r2SCAN+rVV10 run on an antiparallel bilayer of WSi2N4 with its upper layer shifted 5/12 of the cell's long diagonal from AbBcBbA AcCbCcA stacking, sites lettered from the bottom, anions in capitals, AbBcBbA BaAcAaB is at 1/3 (remark: not checked against measurements) finished: energy relative to AbBcBbA BaAcAaB stacking = 14.29 meV per unit cell, spacing of the atomic planes bounding the van der Waals gap = 2.972 Å
HSE06-D3(BJ) on r2SCAN+rVV10 geometries run on antiparallel bilayer of WSi2N4 on MoSi2N4 in AbBcBbA CbBaBbC stacking, sites lettered from the bottom, anions in capitals, strained to a common lattice (remark: not checked against measurements; sensitive to the layer spacing, which this method didn't relax) finished: energy relative to AbBcBbA BaAcAaB stacking = 59.81 meV per unit cell
HSE06-D3(BJ) on r2SCAN+rVV10 geometries run on antiparallel bilayer of MoSi2N4 midway between AbBcBbA BaAcAaB and AbBcBbA CbBaBbC stacking, sites lettered from the bottom, anions in capitals (remark: not checked against measurements; sensitive to the layer spacing, which this method didn't relax) finished: energy relative to AbBcBbA BaAcAaB stacking = 47.09 meV per unit cell